formula	symmetry	system	method	remark	result
the gas-phase dissociation GaMeEt → GaMe + C2H5	-	-	ωB97M-V//ωB97X-D3(BJ)	not checked against measurements	bond strength (BDE, 0 K) 1.15 eV
YAuGe	P63mc	r2SCAN structure	r²SCAN + spin-orbit coupling	-	average carrier speed at the Fermi level 3.71 ×10⁵ m/s
β-Si3N4	P63/m	C on N's site next to interstitial O, charge 0, spin 1/2, on the N site with 3 Si at a mean 1.74 Å, about Cs symmetry	HSE06 hybrid DFT	-	net unpaired spin on all carbon atoms combined 0.13 electrons; net unpaired spin on all nitrogen atoms combined 0.09 electrons; net unpaired spin on all oxygen atoms combined 0.67 electrons; net unpaired spin on all silicon atoms combined 0.11 electrons
4H-SiC	P63mc	Cl on C's site next to interstitial H, 4H polytype, charge -1, spin 1/2, on the hexagonal site of C, about C1 symmetry, nucleus: Si with 4 C at 1.89 to 1.91 Å and 1 Si at 2.64 Å, 2.64 Å from the atom with the most spin	PBEsol on HSE06 geometries	-	N↑ − N↓ in the atom's Voronoi cell 0.052 electrons